Simulation summary

the aqueous cleavage of the Hf-O bond of Hf(OH)3-OHf(OH)3 (a cluster model of HfO2) by NH3, 3 further explicit waters, etchant at 1 mol/L, a path on which the metal first binds the new group by ωB97M-V/C-PCM//B3LYP-D4 (remark: this method missed its lab check; the metal has fewer neighbors than in many solids, so may react far more easily than its film; the metal may hold too few waters; ωB97M-V's barriers on metals are below measured ones; forms with a further bridge, which can be much lower, were left out) => largest free energy barrier at 25 °C measured from the reactants or any preceding minimum 79.0 kJ mol⁻¹, log10 of the reaction rate per bond in 1/s from the Eyring equation at 25 °C with 1 M etchant -1.0
H/Si(111) (initially one H atop each surface Si) with 2.6 × 10¹⁴ cm⁻² of the H replaced by Cl, recoil ejection of Cl from the surface, kick along the outward normal to the Cl atom, which has 1 Cl-Si bond to the surface and is outermost, 1.15 nm² cell at 0 K by r2SCAN molecular dynamics (remark: this method missed its lab check on differences between elements' cohesive energies) => threshold recoil energy E_th 4.80 eV, threshold recoil energy / frozen-atom removal energy 1.16
CH3CCHCCH2* on Si-terminated NiSi2(111) by r2SCAN+rVV10//rev-vdW-DF2 (remark: the same calculation in rev-vdW-DF2 missed its lab check) => formation energy relative to CH4(g) and H2(g) 5.06 eV
(101) surface of α-cristobalite SiO2 with a single-silanol density of 4.9 nm⁻², C atom (bonded to H, 2 C and Y; one of 12 alike) of intact adsorbed Y(MeCp)3, coverage 0.61 per nm² by r2SCAN ΔSCF on r2SCAN+rVV10 geometries (remark: not checked against measurements) => core-level C 1s binding-energy shift (relative to C bonded to H, 2 C and Y in gaseous Y(MeCp)3, 1.41, 1.42 and 2.65 Å from its heavy neighbours) -0.38 eV, initial-state part of the C 1s shift (relative to C bonded to H, 2 C and Y in gaseous Y(MeCp)3, 1.41, 1.42 and 2.65 Å from its heavy neighbours) 0.17 eV, final-state (screening) part of the C 1s shift (relative to C bonded to H, 2 C and Y in gaseous Y(MeCp)3, 1.41, 1.42 and 2.65 Å from its heavy neighbours) -0.55 eV
aqueous Ge-O scission with F⁻ as the etching species (GeH2(SiH3)-OH cluster for SiGe), 3 further explicit waters, etchant at 1 mol/L, an alternative to the lowest path found, associative path by ωB97M-V/SMD//B3LYP-D4 (remark: this method missed its lab check; rough, as a constrained structure stands in for a saddle) => largest free energy barrier at 25 °C measured from the reactants or any preceding minimum 88.1 kJ mol⁻¹
gas-phase reaction Sb(NMe2)2 → Sb(NMe2) + NMe2 by r2SCAN-D4//PBE0-D3(BJ) (remark: not checked against measurements; a ground state's spin is unsure) => bond dissociation enthalpy (BDE) at 298 K 185.8 kJ mol⁻¹
5-layer stack of BN in Ab Ca Ab Ba Ab stacking, sites lettered from the bottom, anions in capitals by r2SCAN+rVV10 => lattice constant set equal to that of the freestanding monolayer 2.498 Å
cubic Sc2O3, Al_Sc, on the 8a site with 6 O neighbours at a mean 2.12 Å by r2SCAN meta-GGA => nearest-neighbor Al-O distance (charge state +1) 1.90 Å, off-center distance of the Al dopant, charge state +1 0.09 Å
a single Mo adatom at a close-packed step of Mo(110) by transition-state theory on r2SCAN+rVV10 (remark: this method missed its lab check on barriers; the slab's magnetism may be an artefact) => hop frequency per pathway for crossing the descending step at 25 °C 2.5e-15 s⁻¹, hop frequency per pathway for crossing the descending step at 100 °C 6.4e-10 s⁻¹, hop frequency per pathway for crossing the descending step at 250 °C 0.00096 s⁻¹, hop frequency per pathway for crossing the descending step at 400 °C 2.5 s⁻¹
bare TiN(100), WF6 adsorbed, 1.16 nm² cell by optB88-vdW//r2SCAN+rVV10 (remark: not checked against measurements) => ΔE_ads for the molecularly adsorbed state (negative = stable) -3.18 eV
Ag (Fm-3m, cubic), freestanding 1.16 nm (110) film, 8 atomic layers by PBEsol on rescaled r2SCAN geometries => DOS at E_F 0.302 states/(eV atom)
non-crystalline SiCN hydrogenated to 39 at.% H (cell formula Si36N22C28H54), reaction Si-N + H2 → Si-H + H-N of one molecule with one Si-N bond, at one 1.77 Å bond picked as typical, with the attacked Si bonded to 1 N and 3 C, and the leaving N to 3 Si at angles of 113° and 119° to the bond by r2SCAN+rVV10 (remark: the glass is a bond-switching model; the highest of 2 saddles) => zero-point energy correction to the transition-state energy relative to the free gas and the empty glass 0.11 eV
adsorbate-free Co (0001) facet, N atom (in N2; bonded to N, and to Co of the surface) of reacted N2O (split into N2 (on Co) and O (on Co)), coverage 1.19 per nm² by PBEsol ΔSCF on r2SCAN+rVV10 geometries (remark: not checked against measurements; other products may be lower) => N 1s XPS chemical shift referenced to N bonded to N in gas-phase N2O, with the work function of the surface without adsorbate added -3.15 eV
fragmentation of gaseous SiF2(NiPr2)⁺ to SiF(NiPr2)⁺ and a neutral F atom by ωB97M-V//ωB97X-D3(BJ) (remark: not checked against measurements) => energy change on dissociation at 0 K 6.05 eV
amorphous-phase Al2SiO5, reaction Si-O + NH3 → Si-NH2 + H-O of one molecule with one Si-O bond, at one 1.61 Å bond picked as typical, with the attacked Si bonded to 4 O, and the leaving O to 1 Si and 1 Al at an angle of 150° to the bond by r2SCAN+rVV10 (remark: a learned potential made the glass; the highest of 2 saddles; the attacked bond doesn't fully break; a higher saddle may lie on the way) => calculated E_LUMO − E_HOMO at Γ for the TS cell 4.38 eV
β-Si3N4(0001) termination carrying 6.0 NH2 + 6.0 NH per nm², C atom (in C5H15N2Si; bonded to 3 H and Si) of the adsorbed product of the step N-H* + SiMe2(NMe2)2 → N-SiMe(NMe2)2* + CH4, coverage 0.67 per nm² by PBEsol ΔSCF on r2SCAN+rVV10 geometries (remark: its lab check passed, but had no case like this; the product may have lower forms) => C 1s XPS binding energy referred to the vacuum level of the surface before adsorption and calibrated to a single measured peak 288.25 eV
the gas-phase dissociative ionization e⁻ + SiI(NMe2)3 → Si(NMe2)3⁺ + I + 2 e⁻ by r2SCAN-D4//ωB97X-D3(BJ) (remark: not checked against measurements) => thermodynamic threshold (T = 0 K) 8.45 eV
cubic BAs (F-43m), interstitial Zn, charge +2 by HSE06 hybrid DFT => diagonal element of the isotropic on-site force-constant matrix of Zn 11.4 eV/Å²
zincblende Ga0.75Sc0.25N with 12.5% La cation substitution, stress-free, one quasi-random Ga30Sc12La6N48 cell by r2SCAN meta-GGA (remark: not checked against measurements) => ΔE vs. wurtzite (B4) 55.1 meV per formula unit
rutile-phase TiO2 containing 2 In and 2 Ta in place of Ti atoms per 8 formula units, lowest arrangement found, stress-free, space group Ima2, the ideal rutile cell's axes a ≤ b by r2SCAN+rVV10 (remark: not checked against measurements; undoped rutile TiO2 comes out much too soft; includes local shifts around the defects) => avg. Ti polar shift ∥ a 0.000 Å, b component of the average Ti polar displacement 0.000 Å, mean polar off-centring of titanium along the c axis 0.057 Å, formal-charge ionic polarization 9.4 μC cm⁻²
aqueous [As(HPO4)(OH)4]⁻, trigonal bipyramidal, singlet, ligand bound by 1 phosphoryl O, protonated at phosphoryl O; ligand, in any protonation state: phosphate by ωB97M-V/SMD//B3LYP-D4 with no outer waters => energy of the highest occupied molecular orbital -10.300 eV, E_LUMO (possibly a diffuse state) 0.549 eV, ΔE_solv (continuum model) -330.3 kJ mol⁻¹, molecular dipole moment referenced to the center of mass 12.97 D
parallel bilayer of PtSe2 on SnS2 midway between AbC AbC and AbC BcA stacking, sites lettered from the bottom, anions in capitals, strained to a common lattice by rev-vdW-DF2 (remark: not checked against measurements; sensitive to the choice of valence shells) => relative stacking energy (AbC AbC taken as zero) 24.42 meV per unit cell, d_int (distance between the layers' facing atomic planes) 3.019 Å
gas-phase reaction Rh(MeCp)(chd) → Rh(cyclo[CH2CHCHCHCHCH]) + cyclo[C(CH3)CHCH2CHCH], chd: 1,3-cyclohexadiene by transition-state theory on CCSD(T)//PBE0-D3(BJ) with Lindemann falloff (remark: the same calculation in ωB97M-V missed its lab check on main-group rates; the saddle lies below the separated products; a ground state's spin is unsure) => base-10 logarithm of the reaction rate constant in s⁻¹ at 300 °C in N2 at 100 Pa -15.0
monoclinic HfO2, Ti_i, charge +3, spin 1/2, about C1 symmetry, nucleus: O with 1 Ti at 2.15 Å and 4 Hf at 2.20 to 2.44 Å, 2.15 Å from the atom with the most spin by DD-PBE0 on HSE06 geometries => ¹⁷O isotropic hyperfine coupling constant -1.31 MHz, ¹⁷O dipolar hyperfine coupling T (A∥ = a_iso + 2T) -4.00 MHz, quadrupolar coupling constant χ of oxygen-17 -2.49 MHz, Voronoi atomic spin population ρ 0.029 electrons
bare MgO(100), Ti atom (bonded to 4 N, and to O of the surface) of intact adsorbed Ti(NMe2)4, coverage 0.71 per nm² by r2SCAN ΔSCF on r2SCAN+rVV10 geometries (remark: not checked against measurements; less sure for a transition metal in a compound) => core-level Ti 2p3/2 binding-energy shift (relative to Ti bonded to 4 N in gaseous Ti(NMe2)4) 0.12 eV, initial-state part of the Ti 2p3/2 shift (relative to Ti bonded to 4 N in gaseous Ti(NMe2)4) 1.17 eV, final-state (screening) part of the Ti 2p3/2 shift (relative to Ti bonded to 4 N in gaseous Ti(NMe2)4) -1.05 eV
amorphous phase of In-Ga-Zn-O with 3:2:1 cation stoichiometry, Zn atom (neighbours O at 1.89, 1.96, 1.99 and 2.02 Å; nearest metal In at 2.98 Å), defect-free, quenched sample 2 by HSE06 ΔSCF on r2SCAN geometries (remark: not checked against measurements; a learned potential made the glass) => Zn 2p chemical shift in binding energy, referenced to the average of all Zn sites in the defect-free film -0.29 eV
single Ru adatom on Ru(0001), with a full layer of H in fcc hollows by transition-state theory on RPBE with r2SCAN+rVV10's prefactor (remark: the same calculation in r2SCAN+rVV10 missed its lab check on barriers; the adatom is metastable, as it's lower once it enters or rearranges the surface; it has partly or wholly broken a bond of the surface; functionals disagree on its spin) => per-path rate constant for hopping in the lowest-barrier direction at 25 °C 500000 s⁻¹, per-path rate constant for hopping in the lowest-barrier direction at 100 °C 1e+07 s⁻¹, per-path rate constant for hopping in the lowest-barrier direction at 250 °C 3.3e+08 s⁻¹, per-path rate constant for hopping in the lowest-barrier direction at 400 °C 2.3e+09 s⁻¹
anatase TiO2 (I4_1/amd, tetragonal), Mn_Ti by r2SCAN meta-GGA (remark: this charge state isn't settled) => nearest-neighbor Mn-O distance (charge state +2) 1.77 Å, off-center distance of the Mn dopant, charge state +2 0.09 Å
the reactant complex of the gas-phase oxidative addition Ru(tmm)(CO)2 + SiH2Cl2 → RuH(SiHCl2)(tmm)(CO)2, singlet; tmm: trimethylenemethane by r2SCAN-D4//ωB97X-D3(BJ) (remark: not checked against measurements) => enthalpy at 298 K with respect to the infinitely separated reactants -62.8 kJ mol⁻¹
tetragonal (P42/nmc) ZrO2 co-doped with 6.25 at.% Lu and 6.25 at.% Ta (cation basis), stress-free, one quasi-random Zr28Lu2Ta2O64 cell by DFT (PBEsol) (remark: not checked against measurements) => shortest cell edge in the pseudocubic setting 5.071 Å, intermediate-length cell edge in the pseudocubic setting 5.081 Å, longest pseudocubic lattice parameter 5.180 Å
4H-SiC, V_C–V_Si center, 4H polytype, charge -3, spin 1/2, on the hexagonal site of C and the quasi-cubic site of Si, about Cs symmetry by r2SCAN on HSE06 geometries => total net spin on carbon atoms 0.26 electrons, total net spin on silicon atoms 0.74 electrons
(100) slab in vacuum with 2 cation layers cleaved from bulk θ-Al2O3 (space group C2/m), indexed on a 11.8 × 2.9 × 5.6 Å cell, bare by one-shot HSE06 on r2SCAN+rVV10 orbitals and geometries (remark: not checked against measurements; the k-mesh can miss a band edge) => ionisation energy (mean of both faces) 8.22 eV, χ (mean of both faces) 2.06 eV, calculated band-gap energy (counting any surface states) 6.2 eV